Computed values

scheelite-type zirconium silicate, substitutional As impurity at the O site (As_{O}), 1 out of 16
functional: hybrid DFT (HSE06)
substitution energy: 9.3 eV

FeY8Sb3TeSe3 (No. 12)
functional: DFT (r2SCAN)
mean distance from Te to its 6 nearest neighbours: 3.046 Å
mean distance from Se to its 6 nearest neighbours: 3.070 Å